formula; symmetry; case; theory; remark; result
Fe₂NiO₄; Imma, No. 74; -; r²SCAN; -; calculated smallest direct band-gap energy Eg,dir 1.05 eV
AgVO2(NO3); P21/m; -; HSE06+D3; -; formation energy from the elements -1.06 eV atom⁻¹
Ni₂YC₂; Cmcm, No. 63; -; r²SCAN; -; calculated Eg 0.00 eV
IrNiCl₅; P3̄, No. 147; -; r2SCAN+U+rVV10; -; volume per atom 21.2 Å3/atom
BiLi; Cmcm, No. 63; NSP calculation; optB86b-vdW; -; formation energy from the elements -0.29 eV atom⁻¹
GaCo₈Mn₈Ti₁₅; I4mm, No. 107; -; r²SCAN; the magnetic order is undecided; "largest local moment 1.02 Bohr magnetons; Js 0.01 T; absolute value of the spin polarization at EF 63 %; energy change from FM to the most stable non-FM ordering -8 meV per magnetic atom"
Ba2Fe2O5; P1; -; r²SCAN; -; magnetic moment 0.00 Bohr magnetons per atom
NbPO5; C2221; -; r2SCAN, harmonic; -; "min. optical phonon freq. at Γ (DFT-r2SCAN, neg. if imag.) 105 cm-1; highest optical phonon frequency at the Gamma point calculated with r2SCAN without LO/TO splitting 1077 cm-1; lowest r2SCAN phonon frequency at zone-boundary points q = G/2 (negative if imaginary) 47 cm-1; most negative vibrational frequency with the r2SCAN meta-GGA (0 if all frequencies are real) 0 cm-1; upper limit of the r2SCAN phonon spectrum 1159 cm-1; mean vibrational frequency from the r²SCAN functional 495 cm-1"
GeTeS; P4̄, No. 81; -; r2SCAN+rVV10; -; formation energy from the elements -0.20 eV atom⁻¹
ReCrO₄; C2/m, No. 12; -; r2SCAN+U; -; magnetic moment 0.00 Bohr magnetons per atom
FeZrSi; P4/nmm, No. 129; -; r²SCAN; -; volume per atom 15.6 Å3/atom
TiCaC; Cmme, No. 67; -; r²SCAN; -; "density 2.63 g/cc; energy above the convex hull of competing phases 39 meV per atom; energy of cohesion 5.41 eV atom⁻¹; density of states at the Fermi level 0.59 per eV per atom"
ScZrFe4; F-43m; (211) surface; r²SCAN; -; surface energy per unit area 2.32 J/m2
Sn₈LiCs₇; Pa3̄, No. 205; -; HSE; -; "calculated smallest direct band-gap energy Eg,dir 1.63 eV; calculated E_gap with SO coupling 1.56 eV"
MoGa₂BaS₆; P2₁, No. 4; -; r²SCAN; -; "density 3.73 g/cc; energy above the convex hull of competing phases 55 meV per atom; energy of cohesion 4.33 eV atom⁻¹"
CoGd; I4₁/amd, No. 141; -; r²SCAN; -; formation energy from the elements -0.07 eV atom⁻¹
HgZnSe2; I-42d; -; r²SCAN; -; bulk modulus K 57 GPa
Rh₂Li₁₀H₇; P3̄m1, No. 164; -; r²SCAN; -; formation energy from the elements -0.37 eV atom⁻¹
Nb₇C₂; I4/mmm, No. 139; -; r²SCAN; -; volume per atom 15.3 Å3/atom
ScAlTiO5; C2/c; -; r²SCAN; -; magnetic moment 0.00 Bohr magnetons per atom
SiSe; C2/m, No. 12; -; r2SCAN+rVV10; -; formation energy from the elements -0.28 eV atom⁻¹
AuCu₈Ni₃Mn₄; Amm2, No. 38; -; r²SCAN; -; formation energy from the elements -0.08 eV atom⁻¹
Al₄Ga₇As₁₁; P3m1, No. 156; -; r²SCAN; -; volume per atom 22.8 Å3/atom
Fe2S3; Cc; -; r²SCAN; -; formation energy from the elements -0.47 eV atom⁻¹